Calculated properties

| Compound | System | Theory | Remark | Result |
|---|---|---|---|---|
| Al2SiO5 (amorphous) | reaction Al-O + H2 → Al-H + H-O of one molecule with one Al-O bond, for one representative 1.74 Å Al–O bond, attacked Al coordinated by 4 O, leaving O by 3 Al, at 100° and 129° to the breaking bond | r²SCAN+rVV10 | a learned potential made the glass; other bonds change too; the attacked bond doesn't fully break | zero-point contribution to the energy of reaction (referenced to the isolated molecule and pristine glass) 0.26 eV |
| InGaZnO4 (amorphous) | reaction In-O + HF → In-F + H-O of one molecule with one In-O bond, one representative 2.15 Å In–O bond, attacked In bonded to 5 O, leaving O bonded to 1 Ga, 1 Zn and 2 In at 105°, 106° and 120° to the bond | r²SCAN+rVV10 | a learned potential made the glass; other bonds change too; the molecule falls apart with no barrier; the attacked bond doesn't fully break | zero-point contribution to the energy of reaction (referenced to the isolated molecule and pristine glass) 0.12 eV |
| adsorbate-free β-Si3N4(10-10) | etch step *NH + HCl(g) → Cl (on 1 Si) + *NH-H (HCl splitting its H-Cl bond; once the site has reacted with 1 HCl), supercell cross-section 1.32 nm² | r²SCAN+rVV10 | other bonds change too | ΔE_ZPE for forming the product from the separated reactants 0.15 eV |
| clean strained Si(001)-(2×1), ε_∥ = +3.0% | reaction In (second layer) + Si (top layer) → In (top layer) + Si (second layer) (direct exchange between the top two layers; the two bonded atoms swap places directly, with no adatom or vacancy to help), periodic surface cell, 2.51 nm² | r²SCAN+rVV10 | a bare dimer is flat rather than buckled in some state; on this stretched face a flat dimer may be lower | zero-point vibrational energy (ZPVE) correction to the reaction energy 0.01 eV |